Task: estimate the PBEsol0 result for cadmium telluride.
Answer: calculated Eg 2.2 eV
Measurements on CdTe (F-43m) find a band gap of 1.5 eV (bulk).